a mean-field microkinetic model on RPBE//rev-vdW-DF2 (worse than guessing on published processes) run on thermal ALD of NiSi on the Ni/Si-terminated NiSi(010) surface (axes b < a < c), with the Ni amidinate Ni(Me-amd)2 as the first and SiH3N(CH3)2 as the second reactant, doses: 10 Pa for 2 s then 100 Pa for 10 s, with 5 s purges, Me-amd: N,N'-dimethylacetamidinate (remark: this model missed its lab check; may include a sideways shift of the top layer, which this method favours; growth from the precursor alone may be false; the precursor already loosens a ligand as it lands; the model has no sink for the precursor's carbon, so any that stays limits growth; saturation is unsure, as dense layers rebuild the surface; unlimited, CVD-like growth from an endless supply of gas, with solid C favoured; the amount may depend on the film's assumed reach) finished: net Ni gain per ALD cycle at a substrate temperature of 300 °C = 280 atoms/nm², net Si gain per ALD cycle at a substrate temperature of 300 °C = 280 atoms/nm²
a mean-field microkinetic model on r2SCAN+rVV10//rev-vdW-DF2 (worse than guessing on published processes) run on thermal ALD of nickel on Ni(111) from (η5-cyclopentadienyl)nitrosylnickel, then O3, then H2, doses: 10 Pa for 2 s then 100 Pa for 10 s then 100 Pa for 10 s, with 5 s purges (remark: this model missed its lab check; the model has no sink for the precursor's carbon, so any that stays limits growth; self-limited growth, with solid C favoured) finished: net Ni gain per ALD cycle at a substrate temperature of 200 °C = 3.2 atoms/nm²